When a N–vacancy defect pair (N_{O}–Va_{O}) in IGZO [P2/m] (Ga and Zn ordered in rows, charge 0, spin 1/2, on the O site with 2 Ga and 2 Zn at a mean 1.99 Å and the O site with 2 Ga and 2 Zn at a mean 2.03 Å, about C1 symmetry, nucleus: Zn with 4 O at 1.96 to 2.17 Å, 3.32 Å from the atom with the most spin) is calculated with PBEsol on HSE06 geometries (remark: this charge is never the stable one), the zinc-67 nuclear quadrupole coupling constant (NQCC) is 35.4 MHz and the atomic spin population (Voronoi partitioning) is 0.118 electrons. When the unimolecular decomposition Si2H3⁻ → SiH + SiH2⁻ in vacuum (parent molecule: disilenyl radical) is calculated with ωB97M-V//ωB97X-D3(BJ) (remark: not checked against measurements), the energy of dissociation at 0 K is 3.44 eV. When multilayer WSe2 with 5 layers in AbA-BaB-AbA-BaB-AbA registry (atomic planes listed from the bottom, A/B/C for anions and a/b/c for cations) is calculated with LDA (remark: not checked against measurements), the Δz between the facing atomic planes of layers 1 and 2 (bottom layer = 1) is 3.067 Å, the Δz between the facing atomic planes of layers 2 and 3 (bottom layer = 1) is 3.076 Å, the Δz between the facing atomic planes of layers 3 and 4 (bottom layer = 1) is 3.076 Å and the Δz between the facing atomic planes of layers 4 and 5 (bottom layer = 1) is 3.067 Å. We ran rev-vdW-DF2 on the surface step RuH2(PF3)4* + H* ⟶ RuH(PF3)4* + H2* on RuSi(110) with the CsCl structure and mixed Ru/Si termination (remark: this method puts whole depositions too far uphill) and found that its ΔE of reaction with adsorbates at infinite separation is -0.06 eV.